RPBE//r²SCAN+rVV10 run on Br-covered Si(001)-2×1, neutral S atom on Si's site, 2.36 nm² cell (remark: r2SCAN+rVV10 missed its lab check) finished: ΔE(9→3) between dimer rows, negative when favorable = 0.12 eV, ΔE_seg (L9 → L4, trough site between dimer rows), <0 favourable = 0.00 eV, energy change on moving the atom from the ninth to the fourth layer, beneath a dimer row = -0.10 eV, segregation energy from layer 9 to layer 6, negative if favorable = 0.00 eV, segregation energy from layer 9 to the outermost layer with the Br at that surface site desorbed as ½ Br₂, negative if favored = -0.50 eV